First-principles data

cubic CuInNbRh [F$\bar{4}$3m, #216]
functional: r2SCAN+rVV10
remark: doubtful: the gap is so narrow that the bands may be crossed or inverted
calculated minimum direct band gap: 0.858 eV

monoclinic ordered Ta$_{3.5}$Nb$_{0.5}$N$_3$ [C2/m, #12]
functional: HSEsol
mean density of states in a window of roughly ±0.4 eV centred on E$_F$: 0.260 states/eV per atom
enthalpy of mixing ΔH$_{mix}$ from the I4/mmm end members Nb$_4$N$_3$ and Ta$_4$N$_3$: 1.513 meV atom⁻¹

orthorhombic AlHfRh [Pnma, #62], In substitutional on Al, substitution level 1/8
functional: optPBE-vdW
remark: doubtful: it includes the strain energy of another functional's geometry
substitution energy E$_{sub}$: 1.17 eV

Ta2MoN3 [P-62m], (10-11) surface, 9.7 Å film
functional: PET-OMAD-S (machine-learned potential)
surface energy σ: 2.40 J/m2

orpiment (As$_2$S$_3$) [P2$_1$/c, #14], Sb substitutional on As (site 2 of 2), substitution level 1/16
functional: r2SCAN+D3(BJ)
substitution energy E$_{sub}$: -0.23 eV

trigonal Ba$_2$Nb$_4$O$_{15}$Sr$_3$ [P3m1, #156]
functional: r²SCAN
directionally averaged hole effective mass (harmonic mean): 1.488 mₑ

rhombohedral Bi$_2$PtSe (11$\bar{2}$0) [R$\bar{3}$m, #166], 4.0 Å thick film
functional: r²SCAN
remark: doubtful
E$_{vac}$ − E$_F$: 4.32 eV

tetragonal NbRu$_3$ (100) [I4/mmm, #139], 3.8 Å thick film
functional: optB88-vdW
mean density of states in a window of roughly ±0.2 eV centred on E$_F$: 1.762 states/eV per atom

rhombohedral AlCa$_2$Rh$_3$ [R$\bar{3}$m, #166], neutral Al-site vacancy, 24-atom host supercell
functional: rev-vdW-DF2
mean density of states in a window of roughly ±0.4 eV centred on E$_F$: 0.756 states/eV per atom

monoclinic Co$_2$MnSe$_6$ [C2/m, #12]
functional: rVV10
remark: without LO-TO splitting
top zone-centre optical mode: 262 1/cm

tetragonal GaNi$_2$Pt [I$\bar{4}$m2, #119]
functional: HISS
mean density of states in a window of roughly ±0.2 eV centred on E$_F$: 0.585 states/eV per atom
average v$_F$: 4.879 10⁵ m/s

rhombohedral Al$_3$NiPt$_2$ [R3m, #160], Ga substitutional on Al (site 2 of 3), dopant: Ga, 4.76%
functional: r²SCAN
unit-cell edge length a: 4.048 angstrom
lattice parameter c: 20.87 angstrom
average distance from the dopant site to its 10 nearest neighbors: 2.764 angstrom
volume change per atom: 0.035 %

rhombohedral CGaZr$_2$ (11$\bar{2}$0) [R3m, #160], 6.6 Å thick film
functional: r²SCAN
surface energy σ: 1.87 J/m2

2H-Se$_2$Ta, Zr substitutional on Ta, substitution level 1/8
functional: TM
mean density of states in a window of roughly ±0.4 eV centred on E$_F$: 0.619 states/eV per atom

monoclinic Br$_7$I$_5$Pb$_4$Sr$_2$ [Pm, #6]
functional: HSE
calculated energy band gap: 3.09 eV

tetragonal AgPRuSr (100) [P4/nmm, #129], 4.0 Å thick film
functional: DFT-LDA
remark: doubtful: it includes the strain energy of another functional's geometry
surface energy σ: 1.36 J/m2